Computed values

Crystal	System	Functional	Ground-state Bader charge of Ru [e]	Bader atomic charge q(Ru) in the core-hole final state, hole charge counted [e]
Ru(0001)-(2×2) with 0.25 ML of O in hcp sites	surface Ru atom (bonded to 9 Ru, and to N of the adsorbate; 1.1 Å below the adsorbate-free surface's top heavy atom; one of 2 alike) beside intact adsorbed Mo(NtBu)2(NMe2)2, surface coverage 0.57 nm⁻²	r²SCAN on r²SCAN+rVV10 geometries	0.16	-0.14